Simulation summary

Q: What does r2SCAN meta-GGA give for a Zn atom (bonded to 5 O; 3.13 Å from the defect) at an O vacancy holding one H (charge -1; as H on metal; the missing O was bonded to 1 In and 2 Zn; nearest metals Zn at 1.9 Å, In at 2.2 Å, Zn at 2.4 Å, Ga at 3.0 Å and Zn at 3.5 Å) in amorphous InGaZnO4 (remark: not checked against measurements; a learned potential made the glass; metals trap two of the electrons, and in HSE06 such forms are almost never as stable as charge +1; without the cell's charged background, about 0.2 eV higher per unit of positive charge; with the core hole its sign may differ)?
A: The initial-state Zn 1s binding-energy shift (relative to its element's mean in the defect-free film) is -0.11 eV and the initial-state Zn 1s binding-energy shift (relative to the same atom without the defect) is -0.15 eV.